We ran r2SCAN meta-GGA on AlAu2GaLa (P4/nmm, no. 129) and found that its shear modulus is 36.1 GPa, its Young's modulus is 96.7 GPa, its Poisson ratio is 0.34, its density is 10 g/cm³, its hydrostatic bulk modulus is 100 GPa and its universal anisotropy index is 0.41.
We ran r2SCAN meta-GGA on BaMg4Ge2Si (P4/mmm) and found that its shear modulus is 45.2 GPa, its Young's modulus is 106 GPa, its Poisson ratio is 0.17, its density is 3.64 g/cm³, its hydrostatic bulk modulus is 52.7 GPa and its universal anisotropy index is 0.04.